DFT results

* layered hexagonal (held flat) Al0.75Sc0.25N with P on 4.17% of the anion sites, stress-free, one quasi-random Al36Sc12P2N46 cell: r2SCAN+rVV10 effective coordination number of P 4.9, mean bond length of P 2.280 Å